{"formula": "wurtzite AlN alloyed with Be and Ge at 8.33% and 8.33% of the cation sites, respectively", "case": "cell and ions relaxed to zero stress, one Al40Be4Ge4N48 SQS cell, single ferroelectric domain", "xc": "r2SCAN meta-GGA", "remark": "the same calculation in r2SCAN+rVV10 missed its lab check", "d33 [pm/V]": 4.6, "d31 [pm/V]": -1.8, "d15 [pm/V]": -2.1, "d33,f piezo coefficient of a clamped thin film (c-axis direction) [pm/V]": 3.58}
{"formula": "aqueous [Co(C2H4NO2)(H2O)4]⁺", "case": "octahedral, quartet, ligand bound by 1 amine N and 1 carboxyl O; ligand, in any protonation state: glycinate", "xc": "ωB97M-V/SMD//B3LYP-D4 with 12 explicit outer waters", "total intrinsic atomic orbital (IAO) charge on the outer waters [e]": 0.24}
{"formula": "hcp Co", "sg": "P63/mmc", "case": "Sc on Co's site", "xc": "RPBE", "remark": "this method missed its lab check", "lowest principal value of the force dipole tensor (positive when it dilates the crystal) [eV]": 9.1, "second-largest principal component of the elastic dipole tensor (positive if the defect expands the lattice) [eV]": 9.1, "elastic dipole tensor, max. principal value (> 0 for expansion) [eV]": 11.4}
{"formula": "IGZO", "sg": "P2/m", "case": "Al-F pair (Al_Ga–F_i), Ga and Zn ordered in rows, charge 0, spin 1/2, about C1 symmetry, nucleus: Ga with 4 O at 1.83 to 1.87 Å, 1.83 Å from the atom with the most spin", "xc": "PBEsol on HSE06 geometries", "⁶⁹Ga quadrupole coupling constant [MHz]": -14.6, "spin-up minus spin-down electron count in the atom's Voronoi cell [electrons]": -0.005}
{"formula": "the reaction MoF3* → MoF2* + F* on Si-terminated hexagonal MoSi2(10-11)", "xc": "rev-vdW-DF2", "remark": "the saddle has no imaginary mode on a rigid slab; the barrier may be too low, as DFT didn't follow the whole path; the barrier may be far too high, as the path may not begin at the reactant's lowest pose; the path may not begin at the reactant's pose", "d(Mo–F) at the transition state for the bond being cleaved [Å]": 2.58, "total net Bader charge of the adsorbed species in the TS geometry [e]": -0.83, "E_ZPE(TS) − E_ZPE(IS) [eV]": -0.01}
{"formula": "gaseous Fe(O2CH)⁺", "case": "cation of: (formato)iron", "xc": "ωB97M-V//ωB97X-D3(BJ)", "spin degeneracy of the electronic ground state": 5}
{"formula": "aqueous-phase [MoF3(OH)(H2O)2]", "case": "distorted octahedral, triplet", "xc": "B3LYP-D4/C-PCM with no outer waters", "highest harmonic vibrational frequency [cm^-1]": 3814}
{"formula": "a-InGaO (In:Ga = 1:2)", "case": "In atom (with a share of the trapped electrons; neighbours O at 2.14, 2.18 and 2.31 Å; nearest metal Ga at 2.70 Å; 3.66 Å from the defect) at interstitial H (charge -1; as a hydroxyl; nearest metals In at 2.6 Å, In at 2.8 Å, Ga at 2.9 Å, Ga at 3.0 Å and Ga at 3.4 Å)", "xc": "r2SCAN meta-GGA", "remark": "not checked against measurements; a learned potential made the glass; metals trap two of the electrons, and in HSE06 such forms are almost never as stable as charge +1; without the cell's charged background, about 0.2 eV higher per unit of positive charge; with the core hole its sign may differ", "initial-state In 1s core-level shift (CLS) from the mean In binding energy in the defect-free film [eV]": 0.73, "In 1s BE shift (initial state only, same atom, defective minus pristine) [eV]": 0.43}
{"formula": "initially bare Si0.5Ge0.5(100), with buckled dimers (p(2×2)), after adsorbing 9.8 F per nm²", "case": "reaction HF(g) → F(surface) + 1/2 H2(g), 1.23 nm² cell", "xc": "RPBE//r2SCAN+rVV10", "remark": "r2SCAN+rVV10 missed its lab check on metals; a rebuilt layer, which a real surface needn't reach; one random arrangement of the alloy", "mean ΔE_rxn from zero up to this coverage [eV]": -1.35}
{"formula": "alpha-quartz SiO2", "sg": "P3221", "case": "B on Si's site next to a vacancy of O, in its lowest form at each charge", "xc": "HSE06 hybrid DFT", "remark": "not checked against measurements", "relaxation volume ΔV_rel of the 0 charge state [Å³]": -9.1}
{"formula": "titanium aluminide", "sg": "P4/mmm", "case": "freestanding 0.23 nm (111) film, 1 monolayer, T = 300 K, current in the [11-2] direction, Miller indices based on the 4-atom cell", "xc": "RPBE on rescaled r2SCAN geometries", "remark": "not checked against measurements", "ballistic Landauer conductance per unit width at μ − EF = -0.2 eV [G₀/nm]": 2.41, "ballistic Landauer conductance per unit width at μ − EF = -0.1 eV [G₀/nm]": 1.91, "ballistic Landauer conductance per unit width at μ − EF = +0.1 eV [G₀/nm]": 2.46, "ballistic Landauer conductance per unit width at μ − EF = +0.2 eV [G₀/nm]": 2.79}
{"formula": "elementary step CF3C(O)CO* + * → CF3CO* + CO* on Rh(211)", "xc": "rev-vdW-DF2", "length of the breaking C-C bond at the TS [Å]": 1.89, "imaginary frequency of the transition state (magnitude, rigid slab) [cm^-1]": 402, "total net Bader charge of the adsorbed species in the TS geometry [e]": -0.98, "E_ZPE(TS) − E_ZPE(IS) [eV]": -0.06}
{"formula": "pseudomorphic Mo on bare cubic TaN(100)", "xc": "RPBE", "remark": "the same calculation in r2SCAN+rVV10 missed its lab check on wetting; depends on the slab's thickness, as the crystal is unstable; includes a change of the substrate itself; a soft, vacancy-free slab, unlike the real crystal; the slab's layers can slide, which moves energies by 0.2 eV", "per-atom energy of added monolayer 2 with the unstrained bulk metal as zero [eV]": -0.57}
{"formula": "LuPt2B", "sg": "P6_222", "case": "r²SCAN geometry", "xc": "HSE06 hybrid DFT", "average carrier speed at the Fermi level [×10⁵ m/s]": 3.81}
{"formula": "pristine (010) facet of Pnma NiSi (smallest lattice constant b)", "case": "surface Ni atom (bonded to H and 4 Si, and to Si of the adsorbate; 0.2 Å above the adsorbate-free surface's top heavy atom) beside intact adsorbed SiH4, areal coverage of 0.89 per square nanometer", "xc": "r2SCAN ΔSCF on r2SCAN+rVV10 geometries", "remark": "its lab check passed, but had no case like this; the thin slab distorts; the surface is metastable, as it has a lower form; at best metastable, as a reacted form is lower", "ΔEB(Ni 2p3/2) relative to the substrate line [eV]": -0.33, "initial-state contribution to the Ni 2p3/2 core-level shift relative to the substrate peak [eV]": -0.34, "final-state contribution to the Ni 2p3/2 core-level shift relative to the substrate peak [eV]": 0.01}
{"formula": "the reactant complex of the gas-phase protolysis Al(CH3)3 + (CH3)3CNH2 → Al((CH3)3CNH)(CH3)2 + CH4", "case": "singlet", "xc": "ωB97X-D3(BJ)", "separation of the hydrogen and carbon atoms between which the reaction forms a bond [Å]": 2.83, "MBO of the H–C bond that forms in the reaction": 0.00}
{"formula": "HfAl", "sg": "Cmcm", "case": "Cl interstitial defect (Cl_i)", "xc": "r2SCAN + defect scattering theory", "remark": "not checked against measurements", "direction-averaged residual resistivity per atomic percent in the dilute limit [μΩ cm per at.%]": 28.4, "a-axis residual resistivity per atomic percent in the dilute limit [μΩ cm per at.%]": 11.9, "dilute-limit defect resistivity per at.% for current along b [μΩ cm per at.%]": 38.8, "out-of-plane (c-axis) residual resistivity per at.%, dilute limit [μΩ cm per at.%]": 34.4}
{"formula": "gas-phase dissociative electron attachment e⁻ + SiMe2(OEt) → SiMe2 + OEt⁻", "xc": "CCSD(T)//ωB97X-D3(BJ)", "remark": "not checked against measurements", "0 K thermochemical threshold energy [eV]": 2.12}
{"formula": "Cl at an interstitial site in amorphous In-Zn oxide (In:Zn = 1:2 at. ratio)", "case": "at a site where it rests at charge -1 as a chloride ion, with Cl bonded to In at 2.64 Å, Zn at 2.82 Å, In at 2.89 Å, Fermi level at the conduction band minimum, against ½Cl2", "xc": "r2SCAN meta-GGA", "remark": "a learned potential made the glass; not checked against measurements; one site in one model", "energy of formation for charge state -1 [eV]": -0.78}
{"formula": "In-Ga-Zn oxide (amorphous, 1:1:4 metal atomic ratio)", "case": "In atom (neighbours O at 2.06, 2.08 and 2.08 Å; nearest metal Zn at 3.07 Å; 1.89 Å from the defect) with the most spin in its sphere at an O vacancy holding one H (charge 0; as H on metal; the missing O was bonded to 2 In and 2 Zn; nearest metals In at 1.9 Å, In at 2.2 Å, Zn at 2.3 Å, Zn at 2.5 Å and In at 3.5 Å)", "xc": "r2SCAN meta-GGA", "remark": "a learned potential made the glass; it may ionize in a larger cell; this form is never the stable one in HSE06", "s-orbital spin population in the atom's PAW sphere [electrons]": 0.076, "p component of the local spin magnetization in the PAW sphere [electrons]": 0.068, "local d spin magnetization in the PAW sphere [electrons]": 0.011}
{"formula": "gaseous Mo(CO)3⁺", "case": "doublet, cation of: tricarbonylmolybdenum", "xc": "ωB97X-D3(BJ)", "zero-point energy correction [eV]": 0.673, "smallest harmonic wavenumber [cm^-1]": 82, "highest harmonic vibrational frequency [cm^-1]": 2232}
{"formula": "OH-terminated m-HfO2(-111) (terminal OH: 2.3 nm⁻², bridging OH: 2.3 nm⁻²)", "case": "Cl atom (in Cl2HHfO; bonded to Hf) of the adsorbed product of the step O-HfCl3* + H2O → O-HfCl2(OH)* + HCl (earlier: HfCl4 binds at O-H and loses Cl as HCl), areal coverage of 0.76 per square nanometer", "xc": "r2SCAN ΔSCF on r2SCAN+rVV10 geometries", "remark": "its lab check passed, but had no case like this; the product may have lower forms", "Cl 2p3/2 XPS peak position on a binding-energy scale zeroed at the adsorbate-free surface's vacuum level and calibrated with one measured line [eV]": 203.89}
{"formula": "SiH3OH adsorbate on the silicon-terminated (112) face of tetragonal-phase WSi2", "xc": "r2SCAN+rVV10//rev-vdW-DF2", "remark": "the same calculation in rev-vdW-DF2 missed its lab check", "E_ads (negative if bound) [eV]": -0.72, "E_f [H2O(g)/SiH4(g)/H2(g) reference] [eV]": -1.40}
{"formula": "electron-impact cracking of MoOCl(OH) gas to MoO(OH)⁺ + Cl + 2e⁻", "xc": "B2GP-PLYP-D3(BJ)//ωB97X-D3(BJ)", "remark": "not checked against measurements", "0 K thermochemical threshold energy [eV]": 12.21}